{"compound": "SbBrF₂", "space_group": "No. 5", "method": "PBE+D3", "theoretical density [g/cm³]": 4.03}
{"compound": "sodium niobate (NaNbO₃)", "space_group": "No. 161", "method": "r2SCAN", "r2SCAN electronic dielectric constant": 4.67}